crystal	symmetry	functional	remark	formation enthalpy [eV/atom]
orthorhombic ZrNb3Si4	Pmm2	r2SCAN	doubtful: it includes the strain energy of another functional's geometry	-0.36
monoclinic TaWS2Te2	Cm	optB88-vdW	doubtful: it includes the strain energy of another functional's geometry	-0.60
hexagonal Ni6PSn2	P-62m	MACE-MPA-0 (machine-learned potential)	-	-0.27
Cs4PdNiAs4	C2/m	PBEsol	-	-0.48
W4SSe7	Pm	PBE+D3(BJ)	-	-0.60
rhombohedral Ta2Si3C5	R3m	PBE	doubtful: it includes the strain energy of another functional's geometry	-0.06
monoclinic CoCdSb2S2	Pm	PET-OMat-S (machine-learned potential)	-	-0.18
tetragonal Hf2Zn	I4/mmm	LDA	-	-0.17